First-principles data

Crystal & Space group & Case & Method & Calculated band gap E$_g$ [eV] \\
\hline
α-CF4 & C2/c & at 2 GPa & DD-r2SCANH & 17.33 \\